At the GGA-PBEsol level, Nb2 Os1 in #164 shows a DOS near E_F (about ±0.2 eV) of 0.443 states/eV per atom, a Hill shear modulus of 114.9 GPa, an E_Hill of 300.2 GPa, an elastic constant C11 of 402.7 GPa, an elastic constant C12 of 176.2 GPa and an elastic constant C13 of 192.3 GPa.
At the r²SCAN level, Ge1 Pd5 in #12 shows a DOS near E_F (about ±0.2 eV) of 0.566 states/eV per atom.
At the GGA-PBEsol level, TiRuAl2 in P-6m2 shows a DOS near E_F (about ±0.2 eV) of 0.620 states/eV per atom, a Fermi velocity averaged over the Fermi surface of 3.271 10⁵ m/s, a Hill shear modulus of 85.98 GPa, an E_Hill of 215.9 GPa, an elastic constant C11 of 231.6 GPa and an elastic constant C12 of 97.39 GPa.
At the DFT-LDA level, Ge1 Si1 Sn1 in #156 (+2% biaxial strain in the (0001) plane) shows a DOS near E_F (about ±0.2 eV) of 0.053 states/eV per atom.
According to AM05, B1 Ca1 Cu2 Zn2 in #123 (on the lattice of CaRu2Zn2B) has a DOS near E_F (about ±0.2 eV) of 0.268 states/eV per atom.
At the GGA-PBEsol level, La3 O1 Sn1 in #221 (+1.6% biaxial strain in the (001) plane) shows a DOS near E_F (about ±0.2 eV) of 1.002 states/eV per atom, an E_strain of 5.997 meV per atom and a half-trace of the in-plane stress tensor (compression negative) of 2.292 GPa.
At the OFR2 level, Ir1 La1 P1 Si1 in #129 (remark: doubtful: the cell isn't fully relaxed) shows a DOS near E_F (about ±0.2 eV) of 0.350 states/eV per atom.
According to r²SCAN, Ti3Mo2Zn in Cmmm has a DOS near E_F (about ±0.2 eV) of 0.850 states/eV per atom, a direction-averaged ω_p of 4.711 eV and a ρ × λ (directional average) of 9.358 10⁻¹⁶ Ω m².
According to HSE, Au1 Ru1 Sc1 Zr1 in #99 has a DOS near E_F (about ±0.2 eV) of 0.489 states/eV per atom.
According to rMS-RPBEl, Mo1 Ta1 W2 in #225 (on the lattice of TaNbW2) has a DOS near E_F (about ±0.2 eV) of 0.411 states/eV per atom.
At the DFT-LDA level, ordered V3Ge0.5Sn0.5 in #200 shows a DOS near E_F (about ±0.2 eV) of 1.494 states/eV per atom.
At the HISS level, Ti2TaS5Se in P3m1 (at 3 GPa) shows a DOS near E_F (about ±0.2 eV) of 0.231 states/eV per atom.
According to OFR2, Pt5 Sn2 in #123 has a DOS near E_F (about ±0.2 eV) of 0.204 states/eV per atom.
At the HSE level, CaN2 in I4/mmm shows a DOS near E_F (about ±0.2 eV) of 0.321 states/eV per atom and a Fermi velocity averaged over the Fermi surface of 7.206 10⁵ m/s.
According to r²SCAN, BaCaZnAu2 in I-4m2 has a DOS near E_F (about ±0.2 eV) of 0.581 states/eV per atom, a direction-averaged ω_p of 3.856 eV, a free-carrier plasma energy in the ab plane of 3.747 eV, a ħω_p,c of 4.063 eV, a ρ × λ (directional average) of 17.87 10⁻¹⁶ Ω m² and a product of resistivity and electron mean free path in the ab plane of 18.71 10⁻¹⁶ Ω m².
At the r²SCAN level, Na3VH6 in R-3 (on the lattice of Na3CrH6) (remark: doubtful: the run may have ended in a false, metastable or unconverged electronic or spin state) shows a DOS near E_F (about ±0.2 eV) of 0.527 states/eV per atom and a near-E_F spin polarization of 100 %.
At the r²SCAN level, CaLaNi2Si4 in Amm2 (at 4 GPa) shows a DOS near E_F (about ±0.2 eV) of 0.389 states/eV per atom.
At the SG4 level, Nb7Pt in P4/mmm (remark: doubtful: the average over energy may be far from the value at the Fermi level itself, and can even change the other way) shows a DOS near E_F (about ±0.2 eV) of 0.737 states/eV per atom.
At the WC level, ZnSc2In in Pmmm shows a DOS near E_F (about ±0.2 eV) of 0.745 states/eV per atom and a Fermi velocity averaged over the Fermi surface of 2.782 10⁵ m/s.
At the optB88-vdW level, MgY2ScN in P4/mmm shows a DOS near E_F (about ±0.2 eV) of 0.693 states/eV per atom.
According to BEEF-vdW, Ca1 Ga3 La2 in #123 (+2.4% uniaxial strain along [001], other dimensions held) has a DOS near E_F (about ±0.2 eV) of 0.834 states/eV per atom, an E_strain of 2.284 meV per atom and a σ (uniaxial, tension positive) of 1.325 GPa.
According to HSE, Co2 Ru1 Si2 in #139 has a DOS near E_F (about ±0.2 eV) of 0.545 states/eV per atom, a Hill shear modulus of 47.46 GPa, an E_Hill of 133.2 GPa, an elastic constant C11 of 263.4 GPa, an elastic constant C12 of 215.6 GPa and an elastic constant C13 of 194.1 GPa.
At the r²SCAN level, Ag1 Ni1 Te1 in #216 shows a DOS near E_F (about ±0.2 eV) of 0.602 states/eV per atom, a Fermi velocity averaged over the Fermi surface of 5.298 10⁵ m/s, a direction-averaged ω_p of 5.028 eV and a ρ × λ (directional average) of 11.09 10⁻¹⁶ Ω m².
At the r²SCAN level, SrMg3Pd2 in P6/mmm shows a DOS near E_F (about ±0.2 eV) of 0.408 states/eV per atom, a direction-averaged ω_p of 5.687 eV, a free-carrier plasma energy in the ab plane of 4.858 eV, a ħω_p,c of 7.060 eV, a ρ × λ (directional average) of 12.83 10⁻¹⁶ Ω m² and a product of resistivity and electron mean free path in the ab plane of 16.12 10⁻¹⁶ Ω m².